{"compound": "NH2/NH-terminated amorphous Si3N4 (4.3 NH2/nm², 4.3 NH/nm²)", "system": "SiH3(NSi2H6) adsorbed, surface cell area 1.16 nm²", "method": "r²SCAN+rVV10", "remark": "one patch of a glass that a learned potential made; the slab has a lower form", "difference in cell dipole moment, after minus before adsorption (positive if its positive end points outward) [e Å]": -0.31, "ZPVE contribution to the adsorption energy [eV]": 0.05, "harmonic adsorption entropy at 250 °C and 1 bar [J/(mol K)]": -179}
{"compound": "Mo(110), with half a layer of O in threefold hollows (2×1)", "system": "inhibitor layer of (dimethylamino)trimethylsilane (bound by SiMe3(NMe2) → SiC3H9* + C2H6N*), 1.82 nm² cell, 0.6 molecules per nm²", "method": "r²SCAN+rVV10", "remark": "sensitive to the site", "surface work function [eV]": 4.34}